- InTa5S8 (#12): r2SCAN states at the Fermi level 0.43 per eV per atom
- SnSb6Te10 (R-3m): r2SCAN+rVV10 shifted to the HSE06 gap computed onset above band gap 0.14 eV, onset of direct absorption at 10 per μm 0.90 eV, direct absorption at 589 nm 120 per μm, efficiency of an ideal solar cell 0.5 μm thick by direct absorption 9.3 %
- Ca3Cu4Zn2 (C2/m): r2SCAN colour CIELAB (L*) 86, colour CIELAB (a*) -1, colour CIELAB (b*) 6, colour CIELAB (C*) 6
- RbHgFe2Cl8 (#12): r2SCAN+U+rVV10 magnetisation 0.31 T
- spinel CdFe2O4: r2SCAN+U gap slope with pressure -2.7 meV/GPa, computed gap slope with log volume 0.46 eV, computed least direct gap slope with log volume -0.05 eV, log moment slope with log volume 0.08, hydrostatic bulk modulus 170 GPa
- YScCu2 (P4/mmm): r2SCAN mean Bader charge (Y) 1.50 e, mean Bader charge (Sc) 1.48 e, mean Bader charge (Cu) -1.49 e
- ordered LaPt2As0.5P1.5 (#115): HSE06 computed band gap with spin-orbit coupling 0.00 eV
- Gd6WO12 (#148): r2SCAN shifted to the HSE06 gap refractive index at long wavelengths 2.07, electronic permittivity 4.28, refractive index at 589 nm 2.12, birefringence at long wavelengths 0.039, birefringence at 589 nm 0.041, Abbe number 31
- C12H23NO4 (#9): r2SCAN+rVV10 electrons per atom (filled shells, C 2p) 2.9, band centre from the valence band top (filled shells, C 2p) -4.24 eV, electrons per atom (filled shells, H 1s) 0.7, band centre from the valence band top (filled shells, H 1s) -4.67 eV, electrons per atom (filled shells, O 2p) 4.7, band centre from the valence band top (filled shells, O 2p) -2.80 eV
- C4H2CoN2O5S (P21): r2SCAN+rVV10 elastic constant (C46) -0.3 GPa
- Pd13Ge2 (#2): r2SCAN nearest neighbours (Pd–Ge) 2.44 Å, nearest neighbours (Pd–Pd) 2.67 Å
- Ti3S (#82): r2SCAN width of hyperbolic range 0.00 eV, mean interband ε2 from 800 to 2500 nm 44
- YCuSn (#194): r2SCAN unscreened plasma energy of free electrons 3.02 eV, least unscreened plasma energy over polarisations 2.15 eV, lowest plasmon 13.67 eV, plasmonic quality −ε1/ε2 at 633 nm 0.34, sunlight absorbed by an opaque piece 47 %, daylight through a 10 nm film 38 %
- RbKSiTe3 (#2): r2SCAN+rVV10 field gradient Vzz (Rb) -2.89 ×10²¹ V/m², field gradient's asymmetry (Rb) 0.99, quadrupole coupling size (Rb) 9.33 MHz, highest NQR line (Rb) 5.38 MHz, field gradient Vzz (K) 0.66 ×10²¹ V/m², field gradient's asymmetry (K) 0.68
- low-temperature Li3AsO4: r2SCAN bulk modulus 71 GPa
- SrGa2AlGe (#44): r2SCAN states at the Fermi level 0.31 per eV per atom
- Sr2AmTaO6 (P21/c): r2SCAN field gradient Vzz (Sr) -5.26 ×10²¹ V/m², field gradient's asymmetry (Sr) 0.20, quadrupole coupling size (Sr) 38.8 MHz, highest NQR line (Sr) 6.44 MHz, field gradient Vzz (Ta) 4.29 ×10²¹ V/m², field gradient's asymmetry (Ta) 0.69
- BaAl3Ge (#107): r2SCAN volume 23.1 Å³/atom
- C20H34N2NiO4P2S4 (#2): r2SCAN+rVV10 electron mass (at 3° from a) 12 m_e
- Er5Au2Sb (#140): r2SCAN permittivity at 633 nm (ε1) -3.4, permittivity at 633 nm (ε2) 14
- Sr4InSn3 (#25): r2SCAN field gradient Vzz (In) 4.82 ×10²¹ V/m², field gradient's asymmetry (In) 0.29, quadrupole coupling size (In) 89.9 MHz, highest NQR line (In) 14.9 MHz
- Rh2MoGa (P4/mmm): r2SCAN mean Bader basin volume (Rh) 15.8 Å³, mean Bader basin volume (Mo) 13.5 Å³, mean Bader basin volume (Ga) 10.8 Å³
- Ag3PtBr6F2 (#12): HSE06 sizes of the largest moments within atomic spheres (Ag) 0.32 μB
- V4InSnC2 (#187): r2SCAN states at the Fermi level per eV per atom of its element (V 3d) 1.13, states at the Fermi level per eV per atom of its element (In 5s) 0.033, states at the Fermi level per eV per atom of its element (In 5p) 0.17, states at the Fermi level per eV per atom of its element (Sn 5s) 0.069, states at the Fermi level per eV per atom of its element (Sn 5p) 0.20, states at the Fermi level per eV per atom of its element (C 2p) 0.080
- Fr2(NH3)H2 (#8): r2SCAN with spin–orbit coupling valence spin splitting 13 meV, valence spin splitting coefficient α 0.19 eV Å, conduction spin splitting 53 meV
- C9H11Cl3N6Pt (#11): r2SCAN+rVV10 energy above hull 304 meV/atom, cohesive energy 4.56 eV/atom, density 2.45 g/cm³, formation energy with spin-orbit coupling -0.100 eV/atom
- C4H6HgN8S2 (#14): HSE06 computed band gap 3.73 eV
- BaSrHgSb2 (#36): r2SCAN+rVV10 energy above hull 0.0 meV/atom, cohesive energy 3.12 eV/atom, density 6.40 g/cm³, formation energy with spin-orbit coupling -1.033 eV/atom
- C6H15NO8 (#4): r2SCAN+rVV10 elastic constant (C44) 11.8 GPa, elastic constant (C55) 6.4 GPa, elastic constant (C66) 8.8 GPa, elastic constant (C15) -1.8 GPa, elastic constant (C25) -2.3 GPa, elastic constant (C35) 1.7 GPa
- Y2MgTe3 (#167): r2SCAN+rVV10 interband ε2 (3 eV) 4.8, interband ε2 (5 eV) 9.5
- ordered Hf0.25Zr0.75N (#166): r2SCAN mean Bader basin volume (Hf) 11.0 Å³, mean Bader basin volume (Zr) 11.5 Å³, mean Bader basin volume (N) 12.5 Å³
- Sc3Pd2Al9 (#71): r2SCAN permittivity at 633 nm (ε1) -1.6, permittivity at 633 nm (ε2) 25